Compound, Case, Method, Remark, "q_C (IAO, ground state) [e]"
SiO₂/4H-SiC(11-20) stack, C atom (bonded to 3 Si at 1.79 to 1.81 Å; 0.0 Å from the defect's centre; 0.8 Å into the 4H-SiC from the interface) at a C dangling bond (backed by three Si) (charge -1; 0.8 Å into the 4H-SiC from the interface) in a stack, hybrid DFT (HSE06), one small model of the interface, -1.22